compound, space group, case, theory, remark, result
α-Al₂O₃, R3̄c, "substitutional Ga impurity at the Al site neighboring a substitutional Zr impurity at the Al site, in its lowest form at each charge", HSE, not checked against measurements, "shift of the defect formation energy on -1.5% hydrostatic volume change, q = -1, Fermi level pinned at the valence band maximum 534 meV; shift of the defect formation energy on +1.5% hydrostatic volume change, q = -1, Fermi level pinned at the valence band maximum -521 meV; ΔE_form (-2% biaxial strain, (001) plane, q = -1, E_F at VBM) 1254 meV; ΔE_form (+2% biaxial strain, (001) plane, q = -1, E_F at VBM) -1430 meV; change in defect formation energy at -1% strain under uniaxial stress along [100], charge state -1, Fermi level at the VBM 214 meV; change in defect formation energy at +1% strain under uniaxial stress along [100], charge state -1, Fermi level at the VBM -256 meV"
wurtzite Al0.67Sc0.33N with Mg on 4.17% of the cation sites and Ti on 4.17% of the cation sites, -, "stress-free, one quasi-random Al28Sc16Ti2Mg2N48 cell, lowest unconstrained path found for polarization reversal in 48 formula units", LDA, not checked against measurements, activation barrier for ferroelectric switching 15.4 meV per formula unit
zincblende AlSb, -, "substitutional P impurity at the Al site, charge +1, 1 unpaired electron, no free-carrier scattering, 1e20 defects/cm³", PBEsol (partly with r²SCAN force constants) + T-matrix and Boltzmann transport, "the same calculation in r2SCAN missed its lab check on dopants that give free carriers; the defect's scattering is probably a little low; leaves out scattering by the defect's spin or reorientation; from a small supercell, whose images affect the defect strongly", κ_ph at T = 200 K 30.8 W/m·K; κ_ph at T = 400 K 17.4 W/m·K; κ_ph at T = 600 K 12.0 W/m·K
gaseous Ti(NEtMe), -, name: (ethylmethylamido)titanium, G0W0@ωB97X-D3(BJ)//ωB97X-D3(BJ), not checked against measurements; a ground state's spin is unsure, "IE of occupied level 13, numbered from the top with degenerate levels merged 19.0 eV; IE of occupied level 14, numbered from the top with degenerate levels merged 21.1 eV; IE of occupied level 15, numbered from the top with degenerate levels merged 23.8 eV; IE of occupied level 16, numbered from the top with degenerate levels merged 26.8 eV"
"NiSi(010) (clean surface, Pnma indexing, b = shortest axis)", -, "surface Si atom (bonded to 4 Ni and Si, and to N of the adsorbate; 0.2 Å above the adsorbate-free surface's top heavy atom) beside intact adsorbed HfCp(NMe2)3, coverage 0.44 per nm²", r²SCAN+rVV10, "the thin slab distorts; the surface is metastable, as it has a lower form", minimum Si–Ni bond length 2.34 Å; length of the longest silicon–nickel bond 2.48 Å; length of the Si–Si bond 2.51 Å; surface–adsorbate Si–N bond length 1.92 Å
I/Si(100)-(2×1) with I-Si-Si-I dimers, -, "etch step (*Si)2(*SiI)SiI + H(g) → Si-H-Si, with the radical bridging the two atoms whose bond has parted (H• breaking the Si-Si back bond), 1.18 nm² cell", r²SCAN+rVV10, not checked against measurements; includes the strain of a crowded layer, energy change on forming the product from the separated reactants -1.05 eV
"α-quartz SiO₂(0001) with 9.7 geminal silanol groups/nm², dosed with 5.6 HF/nm²", -, "one impact of a neutral 50 eV Ar atom, incident along the normal, aimed at a point 0.1 Å from the highest Si atom, on a line that passes 0.63 Å from O 3.1 Å above the top and 0.63 Å from H 2.6 Å above the top, slab at 0 K, depths below the host's highest atom, negative above it", r²SCAN molecular dynamics, "one trajectory, not a mean", depth coordinate of the projectile at time 0.8 fs -6.35 Å; depth coordinate of the projectile at time 5 fs -5.70 Å; depth coordinate of the projectile at time 9.2 fs -5.06 Å; depth coordinate of the projectile at time 13.5 fs -4.43 Å; depth coordinate of the projectile at time 16.1 fs -4.09 Å; depth coordinate of the projectile at time 19.1 fs -3.77 Å
"SiH₂(NH₂)-H + H₂O₂ in water, oxidation at the Si-H bond (cluster model of hydrogen-rich nitride or polysilazane)", -, "3 further explicit waters, etchant at 1 mol/L, multistep oxidation", ωB97M-V/C-PCM//B3LYP-D4, this method missed its lab check, "Gibbs free energy of the reactant complex relative to the separated reactants at 25 °C 21.1 kJ/mol; free energy of the adduct intermediate relative to the isolated reactants at 25 °C -23.5 kJ/mol; product-complex free energy at 25 °C, referenced to the free reactants -448.1 kJ/mol"
the reaction C2H5* → CH3* + CH2* on Al/Cu-terminated θ-CuAl2(101), -, -, harmonic transition-state theory on optB88-vdW//rev-vdW-DF2, the same calculation in rev-vdW-DF2 missed its lab check on barriers, "log10 of the forward rate constant in s⁻¹ at 200 °C -7.1; log10 of the forward rate constant in s⁻¹ at 300 °C -3.6; log10 of the forward rate constant in s⁻¹ at 400 °C -1.1; log10 of the reverse rate coefficient in s⁻¹ per surface site at 300 °C, for unit coverages of the reacting species -1.2"
amorphous form of In₂O₃, -, "O atom (bonded to 4 In at 2.12 to 2.20 Å), defect-free, quenched sample 5", r²SCAN with semicore states, such values missed their lab check; a learned potential made the glass, ¹⁷O quadrupolar coupling constant C_Q -2.31 MHz
amorphous In-Ga-Zn oxide (In:Ga:Zn = 1:1:2), -, "O atom (of a hydroxyl; neighbours Zn at 2.05 Å (which has 5 O), Zn at 2.06 Å (4 O), In at 2.37 Å (5 O); H at 0.966 Å; 0.97 Å from the defect) at interstitial H (charge +1; as a hydroxyl; nearest metals Zn at 2.5 Å, Zn at 2.6 Å, In at 2.8 Å, Zn at 2.8 Å and Zn at 2.9 Å), 1 eV broadening, energy scale calibrated to ZnO's measured peak", r²SCAN with half a core hole, such values missed their lab check; a learned potential made the glass, rising-edge energy at 0.25 Mb in the O K-edge absorption spectrum 533.46 eV; center of gravity of the O K-edge absorption from 528 to 548 eV 539.90 eV; O K-edge XAS peak position (1st of 3 peaks) 535.5 eV; position of the 2nd of 3 oxygen K-edge absorption peaks 539.3 eV; O K-edge absorption peak energy (3rd of 3 peaks) 546.3 eV
anatase TiO2 (I41/amd) with Cl on 0.781% of the O sites (4.6×10²⁰ cm⁻³), -, "periodic array of neutral dopants, at the undoped r2SCAN lattice, site symmetry m, no spin-orbit coupling", TASK on r²SCAN geometries, "not checked against measurements; another form is close in energy, and other methods may prefer it", "rigid-band E_F − E_CBM of the pure host at equal electron concentration 0.202 eV; DOS at the Fermi level in the rigid-band approximation (undoped host, same electron density) 3.8e+21 per eV per cm³"
Si (Fd-3m) with Mn on 3.12% of the Si sites (1.5×10²¹ cm⁻³), -, "periodic array of neutral dopants, at the undoped r2SCAN lattice, no spin-orbit coupling", LAK on r²SCAN geometries, not checked against measurements; its carriers are neither clearly free nor bound, "doping-induced energy shift of the lowest sublevel of the split minority-spin conduction band minimum -0.029 eV; share of the minority-spin CBM spectral weight carried by the lowest split level 76 %; ΔE on doping, 2nd-lowest split CBM level (minority spin) 0.754 eV; minority-spin spectral weight of the second-lowest level of the split conduction band edge 10 %"
the aqueous cleavage of the Ga-N bond of Ga(OH)2(H2O)-NHGa(OH)2(H2O) (a cluster model of GaN) by acetic acid, -, "3 further explicit waters, etchant at 1 mol/L, a path on which the metal first binds the new group", PBE0-D3(BJ)/SMD//B3LYP-D4, "this method missed its lab check; the change with temperature is unreliable; the metal has fewer neighbors than in many solids, so may react far more easily than its film; the metal may hold too few waters; ωB97M-V's barriers on metals are below measured ones; forms with a further bridge, which can be much lower, were left out", log10 of the reaction rate per bond in 1/s from the Eyring equation at 80 °C with 1 M etchant 4.9
"clean Si(001)-2×1, with its top layer of Sb", -, "reaction Pb (adatom) + Sb (top layer) → Pb (top layer) + Sb (adatom) (incorporation of an adatom), 2.36 nm² cell", r²SCAN+rVV10, not checked against measurements; includes a rearrangement of the surface, "energy of incorporation, negative when favorable 0.91 eV"
atomic N on the FM Co(0001) surface, -, "the most weakly bound atom of an adsorbed layer of 4.2 N atoms/nm² (2 per cell), with the others left on the surface, most stable site", rev-vdW-DF2, -, "lowest of three vibrational eigenfrequencies with only the N atom free to move 466 cm^-1; middle of the three vibrational frequencies of N (host atoms fixed) 468 cm^-1; N vibrational frequency (highest of three modes, frozen lattice) 566 cm^-1"
amorphous phase of In-Ga-Zn-O with 3:2:1 cation stoichiometry, -, "O atom (bonded to 2 In, 1 Ga and 1 Zn; to 2 In and 1 Ga without the defect; 3.84 Å from the defect) at an O vacancy (charge 0; the missing O was bonded to 1 In, 1 Ga and 2 Zn; nearest metals Ga at 1.7 Å, Zn at 2.0 Å, In at 2.4 Å, Zn at 2.5 Å and Ga at 3.2 Å)", r²SCAN, not checked against measurements; a learned potential made the glass; with the core hole its sign may differ, initial-state O 1s core-level binding energy shift relative to the O average in the defect-free film 0.25 eV; initial-state chemical shift of the O 1s XPS binding energy from the same atom's defect-free value 0.31 eV
InGaZnO₄ quenched into the amorphous state at 270 K ps⁻¹, -, "O atom (bonded to 2 Ga and 2 Zn; 2.66 Å from the defect) at an O vacancy with one H 3.5 Å away (charge -1; as H on metal; the missing O was bonded to 1 In and 3 Zn; the metals nearest to the vacant site are In at 1.6 Å, In at 1.8 Å, Zn at 2.0 Å, Zn at 3.6 Å and In at 3.9 Å)", HSE06 on r²SCAN geometries, "such values missed their lab check; a learned potential made the glass; metals trap two of the electrons, and in HSE06 such forms are almost never as stable as charge +1; includes a lasting rearrangement of the glass; the sign means little, as η is near 1", ¹⁷O quadrupolar coupling constant C_Q -2.72 MHz
bond scission of adsorbed CH₃NCH that gives CH₂NCH* and H* on platinum (111), -, -, optB88-vdW//rev-vdW-DF2, not checked against measurements, ΔE of reaction with adsorbates at infinite separation 0.37 eV
product complex of the gas-phase ligand exchange Sn(N(CH3)2)4 + BH3 → SnH(N(CH3)2)3 + BH2N(CH3)2, -, singlet, ωB97X-D3(BJ), -, B-N internuclear distance for the bond formed in going from reactants to products 1.57 Å; Mayer bond order of the new B–N bond made by the reaction 0.82
amorphous phase of In-Ga-Zn-O with 2:1:2 cation stoichiometry, -, "Zn atom (bonded to 4 O; 3.93 Å from the defect) at an O vacancy (charge 0; the missing O was bonded to 2 In and 2 Ga; nearest metals In at 1.9 Å, Ga at 2.1 Å, Ga at 2.2 Å, In at 2.4 Å and Zn at 2.9 Å)", r²SCAN, "such values missed their lab check; a learned potential made the glass; it may ionize in a larger cell; the sign means little, as η is near 1", zinc-67 quadrupolar coupling C_Q 21.9 MHz; quadrupole asymmetry parameter η 0.91
exit-channel complex of the gas-phase Ta(CH₃)₂Br₃ + Al(CH₃)₃ → Ta(CH₃)₃Br₂ + Al(CH₃)₂Br ligand exchange, -, singlet, r²SCAN-D4//ωB97X-D3(BJ), not checked against measurements, "H(298 K) − ΣH(free reactants, 298 K) -59.4 kJ/mol"
surface step SiH₂I₂* → SiH₂I* + I* on the Ni termination of δ-Ni₂Si(100) (cell axes b < a < c) covered beforehand with 2.9 CH₂CHCH₂ per nm², -, 1.05 nm² cell, rev-vdW-DF2, "not checked against measurements; the layer rearranges into a higher form than its reference, and a lower one may exist; it may split as it lands", ΔE of reaction with adsorbates at infinite separation -0.62 eV
B–O bond scission by F⁻(aq) in the B(OH)₂–OSi(OH)₃ cluster model of borosilicate glass, -, "2 further explicit waters, etchant at 1 mol/L, associative path", r²SCAN-D4/SMD//B3LYP-D4, this method missed its lab check, "Gibbs free energy of the reactant complex relative to the separated reactants at 25 °C -18.9 kJ/mol; Gibbs energy of activation Δ‡G for TS1 measured from the isolated reactants (formation of the B-F bond, 25 °C) 9.2 kJ/mol; free energy of the adduct intermediate relative to the isolated reactants at 25 °C -18.3 kJ/mol; Gibbs free energy of TS2 (B–O bond cleavage) relative to the separated reactants at 25 °C 49.2 kJ/mol; product-complex free energy at 25 °C, referenced to the free reactants -15.1 kJ/mol"
initially clean ZrN(100) after adsorption of 14.3 O atoms per nm², -, 0.84 nm² cell, RPBE//r²SCAN+rVV10, "a rebuilt layer, which a real surface needn't reach; the slab may be too thin", work function 5.52 eV; change in work function from the unmodified surface 3.39 eV
"Pca2₁ ZrO₂ with 6.25% Nd on cation sites, compensated by vacancies on 1.56% of O sites", -, "(001) film at -2% biaxial strain, one quasi-random Zr30Nd2O63 cell, uniform polarization reversal with oxygen crossing the cation planes, through Pbcm", LDA, the same calculation in r2SCAN+rVV10 missed its lab check; real films switch at far lower fields, "E_c,int from the path's maximum slope, forward direction 16.5 MV/cm; intrinsic coercive field from the maximum slope of the switching path, backward 14.8 MV/cm"
the aqueous equilibrium [Sc(H2O)7]³⁺ + Br⁻ ⇌ [ScBr(H2O)5]²⁺ + 2 H2O, -, -, r²SCAN-D4/SMD//B3LYP-D4 with 12 explicit outer waters, the same calculation in ωB97M-V/SMD missed its lab check; the method's mean absolute error on like measurements is 2.9 log units; a species may have a lower form, log10 of the stability constant at 25 °C 0.9
m-HfO₂, -, "substitutional Lu impurity at the Hf site, charge +1, spin 1, about C1 symmetry, nucleus: O with 2 Hf at 2.10 to 2.27 Å and 1 Lu at 2.25 Å, 2.82 Å from the atom with the most spin", HSE, "a lower, rearranged state exists", ¹⁷O A-tensor eigenvalue of smallest magnitude 30.4 MHz; oxygen-17 hyperfine interaction tensor eigenvalue with the middle absolute value 35.5 MHz; ¹⁷O HFC principal value A_ii (greatest in magnitude) -141 MHz; core correction A_1c to the ¹⁷O Fermi-contact hyperfine coupling 50.9 MHz
free-standing (100)-cut slab of CaF₂-type CeO₂ (Fm-3m) containing 6 cation planes, -, with 1 × (O replaced by 2 F) on each face per 29 Å² cell, r²SCAN+rVV10, not checked against measurements, "surface energy (mean of both faces, relative to the crystal and free HF and H2O at 0 K) 0.40 J m-2; energy relative to the bulk cubic (fluorite, Fm-3m) phase and free HF and H2O at 0 K 121.1 meV per cation; ΔE per O → 2 F exchange vs. the bare slab (HF in, H₂O out, negative if favorable) -2.801 eV; unsigned vacuum potential jump ΔV_vac between opposite faces 0.01 eV; change in ionization potential relative to the bare film (from the bulk VBM, averaged over both surfaces) 0.42 eV"
C interstitial near the nitrided SiO₂–4H-SiC(112̄0) interface, -, "0.9 Å into the amorphous SiO2 from interface 2, bonded to 1 N at charge +2, bonded to 1 H + 1 O + 2 Si at charge -2", HSE, one site in one model, "total spin magnetic moment (q = +1) 1 μB; shortest bond length of the C atom, to O, charge state +1 1.172 Å; IAO partial charge on C (charge state +1) -0.03 e; highest Hirshfeld atomic spin density, on O, q = +1 0.38 μB"
Ta₄N₃, I4/mmm, "one F atom captured by the N monovacancy, the lowest of the inequivalent N sites, F next to 5 Ta and 4 N, including the vacancy's formation, F taken from HF with release of H2, removed N referred to the pure element", r²SCAN+rVV10 on rescaled r²SCAN geometries, not checked against measurements, solution energy E_sol excluding zero-point energy 3.72 eV; zero-point-corrected dissolution energy (zero-point term from r²SCAN) 3.67 eV
amorphous InZnO_x (In/Zn = 2/1), -, "O atom (bonded to 2 In and 1 Zn; to 2 In and 2 Zn without the defect; 2.88 Å from the defect) at interstitial H (charge +1; as a hydroxyl; nearest metals In at 2.6 Å, In at 2.6 Å, In at 2.7 Å, Zn at 2.8 Å and Zn at 2.9 Å)", LAK on r²SCAN geometries, such values missed their lab check; a learned potential made the glass, ¹⁷O quadrupolar coupling constant C_Q 3.45 MHz